Compound & Space group & Theory & Result \\
\hline
MgFeInO4 & Imma & r2SCAN+U & valence-band separation Ev1 − Ev2 within the VBM spin channel 0.09 eV \\
Ba3Ga2Ge4 & C2/m & r2SCAN meta-GGA & number of electrons in occupied 5p states per Ba atom 5.9; barium 5p band centre (filled states only, Fermi level at zero) -13.83 eV; number of electrons in occupied 4s states per Ga atom 1.2; gallium 4s band centre (filled states only, Fermi level at zero) -6.57 eV; number of electrons in occupied 4p states per Ga atom 2.5; gallium 4p band centre (filled states only, Fermi level at zero) -3.02 eV \\
ScGeTaO6 & P42nm & r2SCAN meta-GGA & bulk modulus divided by modulus of rigidity 1.95; longitudinal wave velocity 7.56 km/s; sound velocity vT (shear mode) 4.17 km/s; Debye-averaged speed of sound 4.65 km/s; Debye temperature TD 623 K; κph,min 1.8 W m⁻¹ K⁻¹ \\
Ca3CuZn & C2/m & r2SCAN meta-GGA & Cu–Cu nearest-neighbor distance 2.41 Å; Zn–Zn nearest-neighbor distance 2.52 Å; nearest-neighbour bond length d(Ca–Cu) 2.98 Å \\